First-principles data

Calculations on Ga4AlIn5P4Sb6 (Cm) with r²SCAN yield a mean atomic volume of 28.2 Å^3/atom.
Calculations on the (010) surface of CaAs2 (Pnma) (7.6 Å film) with r²SCAN yield an IP of 4.07 eV.
With HSE06, we obtain for Ge substituting for Ta in β-Li3TaO4 (C2/c) (1 in 4) a lattice parameter a of 8.468 Å, a b-axis lattice constant of 8.413 Å, a c-axis length of 9.277 Å, a mean dopant-site bond length (CN = 6) of 1.894 Å and a relative change in mean atomic volume of -1.180 %.
Calculations on Sc2TiSnN (P4/mmm, no. 123) with SevenNet-l3i5 (machine-learned potential) yield an elastic constant C44 of 56.92 GPa and a Poisson's ratio (Voigt–Reuss–Hill average) of 0.252.
Calculations on a neutral vacancy on the Ga sublattice (VGa) in YGaAl2 (P4/mmm, no. 123) (32-atom cell) with r²SCAN yield an electronic density of states near the Fermi level (within about 0.4 eV) of 0.354 states/eV per atom.
Calculations on the Sr4Cu2Al3 (110) surface (C2/m, no. 12) (15.5 Å film) with PBEsol yield a surface energy γ of 0.80 J/m^2.
Calculations on a neutral Al antisite on the Cu site (AlCu) (next to 4 Al, 6 Cu and 2 Ni) in NiCu5Al2 (P4/mmm, no. 123) (32-atom cell, from the pure elements) with OFR2 (remark: doubtful: it includes the strain energy of another functional's geometry) yield an E_form of -0.52 eV.
With r²SCAN, we obtain for a neutral Pt-on-Au antisite in Y3Pt2Au3 (P31m) (24-atom cell) an electronic density of states near the Fermi level (within about 0.4 eV) of 0.512 states/eV per atom.
With MS-B86bl, we obtain for the YFe4Si2 (100) surface (P42/mnm, no. 136) (7.0 Å film) an electronic density of states near the Fermi level (within about 0.2 eV) of 0.637 states/eV per atom, a spin polarisation near the Fermi level of -11.97 % and a largest local magnetic moment (spin contribution) of 2.153 μB.
With HSE06, we obtain for Zr3In (P63/mmc, no. 194) (remark: doubtful: the average over energy may be far from the value at the Fermi level itself, and can even change the other way) an electronic density of states near the Fermi level (within about 0.4 eV) of 0.676 states/eV per atom.
With Stillinger-Weber (force field), we obtain for Cd2Hg4Zn6Te3Se9 (Fmm2, no. 42) a mean atomic volume of 26.7 Å^3/atom.
Calculations on the (100) surface of AgSbSe3 (C2/m) (6.8 Å film) with HSE06 (remark: doubtful: it includes the strain energy of another functional's geometry) yield a surface energy γ of 0.13 J/m^2.
Calculations on Os3O6Br5Cl (Fmm2, no. 42) with vdW-DF-cx (remark: doubtful: it includes the strain energy of another functional's geometry) yield a ΔH_mix relative to OsO2Cl2 (I4/mmm) and OsO2Br2 (I4/mmm) of 0.287 meV per atom.
With HSE06, we obtain for InGa5AlP7 (Imm2) a theoretical widest DOS gap near the Fermi level EF of 2.117 eV and a theoretical energy of the lowest unoccupied state relative to the highest occupied state of 2.117 eV.
With mBEEF, we obtain for HfTiCu3 (P4/nmm, no. 129) an electronic density of states near the Fermi level (within about 0.2 eV) of 0.479 states/eV per atom.
Calculations on CaMg5Se6 (P31m) with PBEsol yield an E_f of -1.30 eV atom⁻¹.